Task: estimate the r2SCAN+rVV10 result for R-3m LiRhO2(10-14) on P-4m2 InGaAs2(100) [zincblende (110)], fit 2.
Answer: work of separation 1.37 J/m2, shortest nearest-neighbour distance across the interface 1.93 angstrom and interface dipole -0.357 eV

Q: What does r2SCAN+rVV10 with HSE06 band edges give for orthorhombic BiCuS2(001) on top of trigonal AgScSe2(10-12)?
A: The hole barrier from the film into the substrate is -0.959 eV and the electron barrier from the substrate into the film is -1.11 eV.

Q: What does r2SCAN+rVV10 with HSE06 band edges give for a film of hexagonal Zn(0001) on tetragonal AlInAs2(100) [zincblende (110)] (remark: this method failed a lab check: a barrier's change between two metals on one substrate)?
A: The barrier height Φ_Bn is 0.701 eV and the barrier height Φ_Bp is 0.697 eV.

Q: What does r²SCAN give for the (210) face of orthorhombic ZnBaS2 in Pnma?
A: The surface energy σ is 0.56 J/m2.

Q: What does r2SCAN+rVV10 with HSE06 band edges give for Cu(111)/CaWO4(001)?
A: The barrier height Φ_Bn is 1.26 eV.

Task: estimate the r²SCAN result for an Al3Hf/amorphous Al2O3 stack (remark: a learned potential made the glass).
Answer: vacuum work function of the electrode cleaved from the insulator 4.08 eV and W_sep (unrelaxed) 1.53 J/m2

Task: estimate the r2SCAN+rVV10 with HSE06 band edges result for a film of cubic Au(111) on hexagonal TlInS2(0001) (remark: this method failed a lab check: a barrier's change between two metals on one substrate).
Answer: barrier height Φ_Bn 0.310 eV and barrier height Φ_Bp 0.473 eV

Q: What does r2SCAN+rVV10 with HSE06 band edges give for hexagonal MoSe2(0001) on top of tetragonal La2Pd2O5(100)?
A: The hole barrier from the film into the substrate is 0.429 eV and the electron barrier from the substrate into the film is -1.03 eV.

Task: estimate the HSE06 result for rhombohedral ordered ZnTe0.5Se0.5 in R3m.
Answer: theoretical E_g 1.55 eV
Experiment gives ZnTe0.5Se0.5 (alloy, F-43m) a band gap of 2.12 eV.

Q: What does r2SCAN+rVV10 with HSE06 band edges give for orthorhombic Rb2PtS2(011) on top of monoclinic ZrS3(001)?
A: The hole barrier from the film into the substrate is 1.23 eV and the electron barrier from the substrate into the film is 1.67 eV.

Q: What does dielectric-dependent PBE0 give for amorphous Al0.8Zn0.2O1.4 on GaN (remark: a learned potential made the glass)?
A: The theoretical band-gap energy of the gate insulator is 6.45 eV.

Q: What does r2SCAN+rVV10 give for Cu3Au(111)/β-gallia-structured Al2O3(100) (remark: this method failed a lab check: a work of adhesion's change between two substrates)?
A: The work of separation is 0.580 J/m2, the work of adhesion (capped at twice the metal surface energy) is 0.575 J/m2 and the contact angle is 130 deg.